Calculated properties

1. KSrSbO₃ (R3m): r2SCAN+rVV10 theoretical bandgap 3.8 eV
2. NaHfZrN3 (C2/m): DFT-HSE06 theoretical bandgap 1.5 eV